Simulation summary

monoclinic V<sub>6</sub>PdPtSi<sub>4</sub> in Pm was studied in r2SCAN, where its mean distance from the V site to its first shell of neighbours equals 2.712 Å.
Within PBEsol, V3Te4 in C2/m is found to have a mean distance from the V site to its first shell of neighbours of 2.673 Å.